crystal, symmetry, system, functional, remark, result
Zr8Au, #139, "(100) facet, film thickness 4.8 Å", HISS, -, electronic density of states near the Fermi level (within about 0.2 eV) 0.949 states/eV per atom
LaH2I, #166, "isolated sheet, N = 2 layers", LDA, -, ionization energy 6.0 eV
CuIr3In8, Pm-3m, -, r²SCAN, -, ρ_calc 10.16 g/cm3; nearest-neighbor distance averaged over all atoms 2.743 angstrom; a-axis lattice constant 6.340 angstrom; average nearest-neighbor distance around Ir (CN = 8) 2.746 angstrom; average nearest-neighbor distance around Cu (CN = 8) 2.742 angstrom
BaNi4O8, #166, "W incorporated on the Ni sublattice (site 1 of 2), 6.25% W doping", HSE06, -, M_tot per cell 10 Bohr magnetons; maximum local spin moment 1.118 Bohr magnetons
Cu2GeS3, #43, "(010) facet, film thickness 16.7 Å", HSE12s, -, electron affinity (EA) 4.3 eV
ScAl5N6, #156, "In incorporated on the Al sublattice (site 1 of 5), 1 in every 20 substituted", r²SCAN, -, theoretical maximum gap around the Fermi energy 3.456 eV; theoretical energy separation between the highest filled and lowest empty states 3.456 eV
TiVW4N6, Pm, "neutral C interstitial, 24-atom cell", TASK, -, electronic density of states near the Fermi level (within about 0.4 eV) 0.344 states/eV per atom
Mg2Ge, #129, -, SOGGA11, -, electronic density of states near the Fermi level (within about 0.4 eV) 0.235 states/eV per atom
La8AuZn2, #12, "(100) facet, film thickness 9.0 Å", HSE06, -, electronic density of states near the Fermi level (within about 0.2 eV) 0.874 states/eV per atom
TiNiGe2, #129, "(101) facet, film thickness 10.1 Å", r²SCAN+rVV10, -, E_surf 1.9 J m-2
HfNbSn, I4/mmm, -, PBEsol+DMFT, -, maximum long-time d-shell magnetic moment in the paramagnetic phase 0.077 Bohr magnetons; largest instantaneous d-shell magnetic moment 1.721 Bohr magnetons; quasiparticle mass renormalisation 1.061
ScNi2Ge3, #139, "(101) facet, film thickness 7.7 Å", PBEsol, -, E_surf 1.6 J m-2
BaAg2In2, #129, "(100) facet, film thickness 7.2 Å", r²SCAN, "doubtful: the cells may differ in a second way, such as a distortion that only some of them made, so their differences needn't come from the stated change", work function Φ 3.2 eV
SrCr2As2, #139, "neutral Cr-site vacancy, 25-atom cell, μ_i = μ_i(pure element)", r²SCAN, not the ground state; doubtful: it includes the strain energy of another functional's geometry, defect formation energy 0.0 eV
Ti4Fe, #87, "(100) facet, film thickness 14.1 Å", HSE06, doubtful: it includes the strain energy of another functional's geometry, E_surf 2.6 J m-2
Pb2O3, #148, -, DD-RSH-CAM+SOC, -, theoretical maximum gap around the Fermi energy 2.370 eV; theoretical energy separation between the highest filled and lowest empty states 2.370 eV